First-principles data

crystal	space group	case	theory	remark	E_surf [J m-2]
RuRhCoAl3	P3m1	(11-20) surface, 8.3 Å film	PBEsol	-	2.52
(100) LaIrPtSi2 surface	P4/nmm, #129	slab thickness = 6.3 Å	r²SCAN	-	1.64
(10-10) NbMo2 surface	P-3m1, #164	slab thickness = 11.6 Å	r²SCAN	-	3.02
(11-20) CaLa2ZrO6 surface	R-3, #148	slab thickness = 6.0 Å	r²SCAN	-	0.95
(010) LiCdInSe3 surface	Cm, #8	slab thickness = 8.4 Å	vdW-DF-C09	doubtful: it includes the strain energy of another functional's geometry	0.51
(110) Zr5Zn4Ga surface	P4/mmm, #123	slab thickness = 4.4 Å	LDA	doubtful: it includes the strain energy of another functional's geometry	1.85
(010) Cd4HgSe2Te3 surface	R3m, #160	slab thickness = 9.0 Å	SG4	doubtful: it includes the strain energy of another functional's geometry	0.20
(001) Hf2CrN3 surface	Immm, #71	slab thickness = 4.6 Å	r²SCAN	-	3.10
CsInBr3	Fm-3m	(110) surface, 12.1 Å film	r²SCAN	-	0.13
(010) Y2ScZr3N6 surface	C2/m, #12	slab thickness = 4.9 Å	HISS+SOC	doubtful: it includes the strain energy of another functional's geometry	2.77
NiAu6Cu5	Immm	(001) surface, 6.0 Å film	r²SCAN	-	1.31
Co2CuSn4	R-3m	(10-11) surface, 7.0 Å film	vdW-DF-C09	doubtful: it includes the strain energy of another functional's geometry	1.28
(100) SrCuNiF6 surface	C2, #5	slab thickness = 10.8 Å	r2SCAN+rVV10	-	0.66
(11-20) Sr2CN2F2 surface	P-3m1, #164	slab thickness = 10.0 Å	GAM	doubtful: it includes the strain energy of another functional's geometry	0.58
(010) Pt4CuSn surface	C2/m, #12	slab thickness = 9.4 Å	r²SCAN	-	1.89
(0001) Fe3Co4Ge2 surface	P-3m1, #164	slab thickness = 22.1 Å	PET-OMat-S (machine-learned potential)	-	2.17
(100) Sr2ZnNAs surface	P21/m, #11	slab thickness = 19.5 Å	PBEsol+U	doubtful: it includes the strain energy of another functional's geometry	0.63
(10-10) Cu2FeAlO4 surface	P-3m1, #164	slab thickness = 4.9 Å	PBEsol	doubtful: the run may have ended in a false, metastable or unconverged electronic or spin state	0.81
(10-10) Sc3Pd2Al3Si surface	P-62m, #189	slab thickness = 18.4 Å	WC	doubtful: it includes the strain energy of another functional's geometry	1.73
(110) Ti3TaRu4 surface	P4/mmm, #123	slab thickness = 8.7 Å	PET-MAD-S 1.6 (machine-learned potential)	-	2.64
(001) Mn6Co5Pt surface	Immm, #71	slab thickness = 12.1 Å	HISS	doubtful: it includes the strain energy of another functional's geometry	0.87
(010) TiBi2 surface	Fddd, #70	slab thickness = 5.1 Å	r²SCAN	-	0.74
(10-11) MgFe6Ge6 surface	P6/mmm, #191	slab thickness = 7.5 Å	r²SCAN	doubtful	1.33
(11-20) ordered Cd0.25Hg0.75Te surface	R3m, #160	slab thickness = 11.5 Å	PET-OMat-S (machine-learned potential)	-	0.12